According to r²SCAN+rVV10, a surface Pt atom (bonded to 9 Pt, and to N and Hf of the adsorbate; 0.3 Å above the adsorbate-free surface's top heavy atom) beside the adsorbed product of the step Hf(NMe2)4 → Hf(NMe2)3* + NMe2* on bare Pt(111) (coverage 0.94 per nm²) (remark: the program warned about the relaxation's electronic state; the product may have lower forms) has a smallest bond length d(Pt–Pt) of 2.76 angstrom, a max. Pt-Pt bond distance of 3.04 angstrom, a d(Pt–N_ads) of 2.12 angstrom and a d(Pt–Hf_ads) of 3.43 angstrom.